## ordered In0.5Ga1.5O3 (#8)
r2SCAN meta-GGA results
formation energy: -1.93 eV per atom

## CaWO4 (I41/a)
r2SCAN meta-GGA results
shear modulus: 38 GPa
Young's modulus: 100 GPa
experiment: shear modulus 37.4 GPa (scheelite, single crystal, 298 K, isotropic average), Young's modulus 96 GPa

## ordered Mg0.8Cd0.2Se (#156)
TASK results
theoretical excess of the least direct gap over the band gap in TASK: 0.00 eV

## Ca4YO(BO3)3 (#8), (130) surface
r2SCAN meta-GGA results
surface energy: 1.08 J/m²

## La5Sb4Te (#71), (103) surface
r2SCAN+rVV10 results
surface energy: 0.86 J/m²

## In3TaO7 (#2)
HSE06 hybrid DFT results
theoretical band gap: 3.21 eV

## HfB12 (#225)
the Boltzmann equation for a metal (on r2SCAN's electron-phonon coupling, with PBEsol's spin-orbit correction) results
mean free path of electrons at 300 K in r2SCAN, with any correction for spin-orbit coupling: 4.6 nm
phonon-limited resistivity at 300 K in r2SCAN, with any correction for spin-orbit coupling: 28.67 μΩ cm
resistivity at 300 K of a square wire 8 nm wide in r2SCAN, with any correction for spin-orbit coupling: 37.5 μΩ cm
Drude lifetime of the electrons at 300 K in r2SCAN, with any correction for spin-orbit coupling: 3.8 fs
ratio of the highest to the lowest resistivity by direction in r2SCAN, with any correction for spin-orbit coupling: 1.00
phonon-limited resistivity at 300 K along the best direction in r2SCAN, with any correction for spin-orbit coupling: 28.67 μΩ cm

## HfWSi (P-62m)
r2SCAN meta-GGA results
width of the hyperbolic range of photon energy: 0.00 eV
chroma C*: 4
lightness L*: 74.1
redness a*: -4
yellowness b*: -1
least plasma energy over polarisations: 2.32 eV

## Th3PN3 (#160)
r2SCAN meta-GGA results
net magnetic moment: 0.00 μB per atom

## Hf2Ti2C3 (R-3m)
anisotropic Eliashberg theory in PBEsol results
superconducting temperature by anisotropic Eliashberg theory: 0.0 K

## NiAs-type MgSe, temperature: 300, mass of: Se, mass: 300.0
Boltzmann equation in r2SCAN+rVV10, with Se's mass set to 300 results
mean lattice thermal conductivity at 300 K by the Boltzmann equation in r2SCAN, with one element's mass changed: 4.75 W/(m K)
lattice thermal conductivity in its best direction at 300 K by the Boltzmann equation in r2SCAN, with one element's mass changed: 5.61 W/(m K)
lattice thermal conductivity in its worst direction at 300 K by the Boltzmann equation in r2SCAN, with one element's mass changed: 4.32 W/(m K)
ratio of the best direction's lattice thermal conductivity to the worst's at 300 K by the Boltzmann equation in r2SCAN, with one element's mass changed: 1.30
mean lattice thermal conductivity with one isotope of each element at 300 K by the Boltzmann equation in r2SCAN, with one element's mass changed: 5.13 W/(m K)
mean width of the phonons, as a share of their frequency, at 300 K by the Boltzmann equation in r2SCAN, with one element's mass changed: 3.59 %

## Mn2CoB2 (#65), j: 1.2, double counting: fixed, bands: r2scan, kelvin: 600, wavelength: 5000
r2SCAN+DMFT at 600 K with J = 1.2 eV and a fixed double counting results
paramagnet's gap in DMFT's optics: 0.0 eV
reflectance at 5000 nm by DMFT: 80 %
absorption coefficient at 5000 nm by DMFT: 23.1 per μm
weight of the conductivity under 0.5 eV by DMFT, as a share of the bands': 49 %
solar absorptance of a metal's flat surface by DMFT: 40.6 %
daylight transmittance of a metal's 10 nm film by DMFT: 23 %

## HfSiAs (#129)
r2SCAN meta-GGA results
volume: 17.7 Å³ per atom

## GdV2O4 (Pnma)
r2SCAN meta-GGA results
net magnetic moment: 0.00 μB per atom

## Ag2SiS3 (#14)
G0W0 from r2SCAN results
complexity factor of the electrons by G0W0: 1
electron mass by G0W0, in the lightest direction: 0.24 mₑ
electron mass by G0W0, in the heaviest direction: 0.29 mₑ
assured complexity factor of the electrons by G0W0: 1
assured density-of-states mass of the electrons by G0W0: 0.25 mₑ

## Ga4SnSb2Se (#82)
r2SCAN meta-GGA results
volume: 27.9 Å³ per atom

## V5Ge (Cmmm)
r2SCAN meta-GGA results
density: 6.80 g/cm³
energy above competing phases: 49 meV/atom
cohesive energy: 4.76 eV/atom
states at Fermi level: 0.73 per eV per atom

## Gd2Ni2Cl (#187)
r2SCAN+rVV10 results
remark: without scattering by electrons or spins; metallic, and in good metals electrons carry most of the heat; the lattice part leaves out scattering by electrons, so may be too high
lattice thermal conductivity along a at 300 K by the Boltzmann equation in r2SCAN: 1.88 W/(m K)
lattice thermal conductivity along b at 300 K by the Boltzmann equation in r2SCAN: 1.88 W/(m K)
lattice thermal conductivity along c at 300 K by the Boltzmann equation in r2SCAN: 0.70 W/(m K)
mean lattice thermal conductivity with one isotope of each element at 300 K by the Boltzmann equation in r2SCAN: 1.50 W/(m K)
lattice thermal conductivity in its best direction at 300 K by the Boltzmann equation in r2SCAN: 1.88 W/(m K)

## Mn4Al3 (#12)
r2SCAN meta-GGA results
largest atomic moment: 3.48 μB
magnetisation: 0.00 T
size of the spin polarisation at Fermi level: 0.00 %
lead of parallel spins over the best other order: -87 meV per magnetic atom

## Cu8In (#139)
r2SCAN meta-GGA results
theoretical band gap: 0.00 eV

## Gd7Ti8O26 (P1)
derived from displacements and Berry phases for the dielectric response (r2SCAN+U) results
mean frequency of the polar vibrations: 127 cm⁻¹

## GdCu2O4 (#15)
HSE06 hybrid DFT results
remark: without scattering by spins
lattice thermal conductivity along a at 300 K by the Boltzmann equation in HSE06: 14.25 W/(m K)
lattice thermal conductivity along b at 300 K by the Boltzmann equation in HSE06: 14.79 W/(m K)
lattice thermal conductivity along c at 300 K by the Boltzmann equation in HSE06: 14.62 W/(m K)
mean lattice thermal conductivity with one isotope of each element at 300 K by the Boltzmann equation in HSE06: 14.02 W/(m K)
lattice thermal conductivity in its best direction at 300 K by the Boltzmann equation in HSE06: 14.94 W/(m K)

## Al2Sn4O10(O2) (#2)
r2SCAN+rVV10 results
lattice thermal conductivity along a at 300 K by the Boltzmann equation in r2SCAN: 3.12 W/(m K)
lattice thermal conductivity along b at 300 K by the Boltzmann equation in r2SCAN: 2.67 W/(m K)
lattice thermal conductivity along c at 300 K by the Boltzmann equation in r2SCAN: 2.66 W/(m K)
free path beyond which half of the heat is carried at 300 K by the Boltzmann equation in r2SCAN: 8.7 nm
mean lattice thermal conductivity with one isotope of each element at 300 K by the Boltzmann equation in r2SCAN: 3.16 W/(m K)
share of the heat-carrying phonons' scattering that is by four-phonon collisions at 300 K by the Boltzmann equation in r2SCAN: 18.6 %

## K2CrO3 (#15)
r2SCAN+U results
remark: the magnetic order is undecided
net magnetic moment: 0.33 μB per atom